Computed values

SiH₃(NiPr₂) adsorbed on the clean Ti(0001) surface, associative (non-dissociative) adsorption at 0.84 nm⁻²
functional: r2SCAN+rVV10
remark: the slab's magnetism is unchecked; the slab's magnetism is probably much exaggerated; at best metastable, as a reacted form is lower in r2SCAN+rVV10
deformation energy of the surface: 0.01 eV
deformation energy of the adsorbate: 0.01 eV
interaction energy of the deformed adsorbate and surface: -0.62 eV
nonlocal dispersion term of the adsorption energy: -0.44 eV

o-ZrO₂ (Pca2_1) anion-doped with S on 1.56% of the anion sublattice, Zr₃₂O₆₃S cell at zero stress, coherent polarization reversal in which polar layers become spacers and vice versa
functional: DFT (LDA)
remark: the same calculation in r2SCAN+rVV10 missed its lab check; the saddle didn't fully converge; real films switch at far lower fields
intrinsic coercive field from the path's steepest slope (forward): 11.2 MV/cm
intrinsic coercive field from the path's steepest slope (backward): 8.9 MV/cm